DFT results

Calculations on Ni3Sn-type Mg0.75Cd0.25 with DFT-r2SCAN yield a K_0 of 46 GPa.
Calculations on YScPd (space group Pnma) with DFT-r2SCAN yield a nearest-neighbour bond length d(Sc–Pd) of 2.66 Å and a nearest-neighbour bond length d(Y–Pd) of 2.82 Å.
Calculations on Hf2ZrO (space group Pnna, No. 52) with DFT-r2SCAN yield a principal EFG component V_zz at the Hf site of 6.00 ×10²¹ V/m², a quadrupole asymmetry parameter for hafnium of 0.07, a Hf quadrupolar coupling magnitude of 489 MHz, a highest pure quadrupole resonance frequency of hafnium of 105 MHz, a principal EFG component V_zz at the Zr site of -3.80 ×10²¹ V/m² and a quadrupole asymmetry parameter for zirconium of 0.98.
Calculations on Sc3Pd2Al7 (space group R-3m, No. 166) with DFT-r2SCAN yield a bare intraband plasma frequency ħω_p of 4.14 eV, a minimum unscreened plasma energy over polarizations of 3.03 eV, a lowest bulk plasmon energy of 15.44 eV, a total solar absorptance of an opaque surface of 43 %, a daylight transmission at 10 nm thickness of 23 % and a width of the hyperbolic region of 0.00 eV.